{"formula": "AgMgN", "sg": "F4̄3m, cubic", "xc": "DFT-PBEsol", "E_form [eV/atom]": 0.17}
{"formula": "Cd₃SeTe₂", "sg": "P3m1, trigonal", "case": "+0.5% strain applied along the [11̄00] axis", "xc": "DFT-PBE", "remark": "doubtful: the gap is so narrow that the bands may be inverted", "effective mass of electrons [m0]": 0.04}
{"formula": "Ni3Cu3Sn2", "sg": "Pmm2", "xc": "MACE-MPA-0 (machine-learned potential)", "E_form [eV/atom]": -0.09}
{"formula": "NbS₂", "case": "nanosheet", "xc": "DFT-PBEsol", "E_vac − E_F [eV]": 6.11}